{"formula": "gas-phase proton-transfer reaction InH2Cl + H2 → InH3 + HCl", "xc": "transition-state theory with Eckart tunneling on ωB97M-V//ωB97X-D3(BJ)", "remark": "this method missed its lab check on rates", "log₁₀ of the rate coefficient in cm³ molecule⁻¹ s⁻¹ at 100 °C in the high-pressure limit": -29.0, "log₁₀ of the rate coefficient in cm³ molecule⁻¹ s⁻¹ at 200 °C in the high-pressure limit": -25.3, "log₁₀ of the rate coefficient in cm³ molecule⁻¹ s⁻¹ at 300 °C in the high-pressure limit": -22.9, "log₁₀ of the rate coefficient in cm³ molecule⁻¹ s⁻¹ at 400 °C in the high-pressure limit": -21.2}
{"formula": "gas-phase silylation Rh(hfac)(CO)2 + SiHCl3 → Rh(SiCl3)(CO)2 + Hhfac", "case": "Hhfac: hexafluoroacetylacetone (enol), hfac: hexafluoroacetylacetonate", "xc": "transition-state theory with Eckart tunneling on r2SCAN-D4//ωB97X-D3(BJ)", "remark": "not checked against measurements", "log₁₀ of the rate coefficient in cm³ molecule⁻¹ s⁻¹ at 100 °C in the high-pressure limit": -26.5, "log₁₀ of the rate coefficient in cm³ molecule⁻¹ s⁻¹ at 200 °C in the high-pressure limit": -24.0, "log₁₀ of the rate coefficient in cm³ molecule⁻¹ s⁻¹ at 300 °C in the high-pressure limit": -22.4, "log₁₀ of the rate coefficient in cm³ molecule⁻¹ s⁻¹ at 400 °C in the high-pressure limit": -21.2}
{"formula": "addition reaction MoO2Cl2 + H2S → MoO(OH)(SH)Cl2 in the gas phase", "xc": "transition-state theory with Eckart tunneling on CCSD(T)//ωB97X-D3(BJ)", "remark": "not checked against measurements; may be far slower at low pressure; its basis overbinds saddles with such heavy atoms, so the barrier is probably too low", "log₁₀ of the rate coefficient in cm³ molecule⁻¹ s⁻¹ at 100 °C in the high-pressure limit": -26.7, "log₁₀ of the rate coefficient in cm³ molecule⁻¹ s⁻¹ at 200 °C in the high-pressure limit": -24.1, "log₁₀ of the rate coefficient in cm³ molecule⁻¹ s⁻¹ at 300 °C in the high-pressure limit": -22.3, "log₁₀ of the rate coefficient in cm³ molecule⁻¹ s⁻¹ at 400 °C in the high-pressure limit": -20.9}
{"formula": "addition reaction MoOCl3 + SiH2Cl2 → Mo(SiH2ClO)Cl4 in the gas phase", "xc": "transition-state theory with Eckart tunneling on PBE0-D3(BJ)//ωB97X-D3(BJ)", "remark": "not checked against measurements; may be far slower at low pressure", "log₁₀ of the rate coefficient in cm³ molecule⁻¹ s⁻¹ at 100 °C in the high-pressure limit": -23.0, "log₁₀ of the rate coefficient in cm³ molecule⁻¹ s⁻¹ at 200 °C in the high-pressure limit": -21.5, "log₁₀ of the rate coefficient in cm³ molecule⁻¹ s⁻¹ at 300 °C in the high-pressure limit": -20.5, "log₁₀ of the rate coefficient in cm³ molecule⁻¹ s⁻¹ at 400 °C in the high-pressure limit": -19.7}
{"formula": "gas-phase reaction Zr(N(CH3)2)4 + H → Zr(CH3NCH2)(N(CH3)2)3 + H2", "xc": "transition-state theory with Eckart tunneling on PBE0-D3(BJ)//ωB97X-D3(BJ)", "remark": "not checked against measurements", "log₁₀ of the rate coefficient in cm³ molecule⁻¹ s⁻¹ at 100 °C in the high-pressure limit": -10.1, "log₁₀ of the rate coefficient in cm³ molecule⁻¹ s⁻¹ at 200 °C in the high-pressure limit": -10.1, "log₁₀ of the rate coefficient in cm³ molecule⁻¹ s⁻¹ at 300 °C in the high-pressure limit": -10.0, "log₁₀ of the rate coefficient in cm³ molecule⁻¹ s⁻¹ at 400 °C in the high-pressure limit": -10.0}
{"formula": "gas-phase proton-transfer reaction MoO2Cl2 + HBr → MoO2BrCl + HCl", "xc": "transition-state theory with Eckart tunneling on r2SCAN-D4//ωB97X-D3(BJ)", "remark": "the same calculation in ωB97M-V missed its lab check on rates", "log₁₀ of the rate coefficient in cm³ molecule⁻¹ s⁻¹ at 100 °C in the high-pressure limit": -19.2, "log₁₀ of the rate coefficient in cm³ molecule⁻¹ s⁻¹ at 200 °C in the high-pressure limit": -18.0, "log₁₀ of the rate coefficient in cm³ molecule⁻¹ s⁻¹ at 300 °C in the high-pressure limit": -17.2, "log₁₀ of the rate coefficient in cm³ molecule⁻¹ s⁻¹ at 400 °C in the high-pressure limit": -16.5}
{"formula": "the gas-phase ligand exchange MoOF4 + BCl3 → MoOClF3 + BCl2F", "xc": "transition-state theory with Eckart tunneling on PBE0-D3(BJ)//ωB97X-D3(BJ)", "remark": "not checked against measurements", "log₁₀ of the rate coefficient in cm³ molecule⁻¹ s⁻¹ at 100 °C in the high-pressure limit": -16.9, "log₁₀ of the rate coefficient in cm³ molecule⁻¹ s⁻¹ at 200 °C in the high-pressure limit": -16.4, "log₁₀ of the rate coefficient in cm³ molecule⁻¹ s⁻¹ at 300 °C in the high-pressure limit": -16.1, "log₁₀ of the rate coefficient in cm³ molecule⁻¹ s⁻¹ at 400 °C in the high-pressure limit": -15.8}
{"formula": "gas-phase ligand-exchange reaction HfI4 + GeH4 → HfHI3 + GeH3I", "xc": "transition-state theory with Eckart tunneling on CCSD(T)//ωB97X-D3(BJ)", "remark": "not checked against measurements; its basis overbinds saddles with such heavy atoms, so the barrier is probably too low", "log₁₀ of the rate coefficient in cm³ molecule⁻¹ s⁻¹ at 100 °C in the high-pressure limit": -30.9, "log₁₀ of the rate coefficient in cm³ molecule⁻¹ s⁻¹ at 200 °C in the high-pressure limit": -27.2, "log₁₀ of the rate coefficient in cm³ molecule⁻¹ s⁻¹ at 300 °C in the high-pressure limit": -24.7, "log₁₀ of the rate coefficient in cm³ molecule⁻¹ s⁻¹ at 400 °C in the high-pressure limit": -23.0}
{"formula": "gas-phase protolysis Al(CH3CH(CH3)O)(CH3)2 + PH3 → Al(CH3)2(PH2) + CH3CH(CH3)OH", "xc": "transition-state theory with Eckart tunneling on PW6B95-D3(BJ)//ωB97X-D3(BJ)", "remark": "the same calculation in ωB97M-V missed its lab check on rates", "log₁₀ of the rate coefficient in cm³ molecule⁻¹ s⁻¹ at 100 °C in the high-pressure limit": -24.5, "log₁₀ of the rate coefficient in cm³ molecule⁻¹ s⁻¹ at 200 °C in the high-pressure limit": -22.3, "log₁₀ of the rate coefficient in cm³ molecule⁻¹ s⁻¹ at 300 °C in the high-pressure limit": -20.8, "log₁₀ of the rate coefficient in cm³ molecule⁻¹ s⁻¹ at 400 °C in the high-pressure limit": -19.7}
{"formula": "gas-phase proton-transfer reaction Ni(CH2CHCH2)2 + PH3 → Ni(CH2CHCH2)(PH2) + CH3CHCH2", "xc": "transition-state theory with Eckart tunneling on CCSD(T)//ωB97X-D3(BJ)", "remark": "the same calculation in ωB97M-V missed its lab check on rates; a large T1 diagnostic; its basis overbinds saddles with such heavy atoms, so the barrier is probably too low", "log₁₀ of the rate coefficient in cm³ molecule⁻¹ s⁻¹ at 100 °C in the high-pressure limit": -24.6, "log₁₀ of the rate coefficient in cm³ molecule⁻¹ s⁻¹ at 200 °C in the high-pressure limit": -22.2, "log₁₀ of the rate coefficient in cm³ molecule⁻¹ s⁻¹ at 300 °C in the high-pressure limit": -20.6, "log₁₀ of the rate coefficient in cm³ molecule⁻¹ s⁻¹ at 400 °C in the high-pressure limit": -19.4}
{"formula": "gas-phase ligand-exchange reaction SiCl(CH3)3 + GeH4 → SiH(CH3)3 + GeH3Cl", "xc": "transition-state theory with Eckart tunneling on CCSD(T)//ωB97X-D3(BJ)", "remark": "not checked against measurements; its basis overbinds saddles with such heavy atoms, so the barrier is probably too low", "log₁₀ of the rate coefficient in cm³ molecule⁻¹ s⁻¹ at 100 °C in the high-pressure limit": -44.0, "log₁₀ of the rate coefficient in cm³ molecule⁻¹ s⁻¹ at 200 °C in the high-pressure limit": -37.4, "log₁₀ of the rate coefficient in cm³ molecule⁻¹ s⁻¹ at 300 °C in the high-pressure limit": -33.1, "log₁₀ of the rate coefficient in cm³ molecule⁻¹ s⁻¹ at 400 °C in the high-pressure limit": -30.0}
{"formula": "gas-phase proton-transfer reaction Ti(OH)3Cl + H2O → Ti(OH)4 + HCl", "xc": "transition-state theory with Eckart tunneling on CCSD(T)//ωB97X-D3(BJ)", "remark": "the same calculation in ωB97M-V missed its lab check on rates; its basis overbinds saddles with such heavy atoms, so the barrier is probably too low", "log₁₀ of the rate coefficient in cm³ molecule⁻¹ s⁻¹ at 100 °C in the high-pressure limit": -17.7, "log₁₀ of the rate coefficient in cm³ molecule⁻¹ s⁻¹ at 200 °C in the high-pressure limit": -16.9, "log₁₀ of the rate coefficient in cm³ molecule⁻¹ s⁻¹ at 300 °C in the high-pressure limit": -16.3, "log₁₀ of the rate coefficient in cm³ molecule⁻¹ s⁻¹ at 400 °C in the high-pressure limit": -15.9}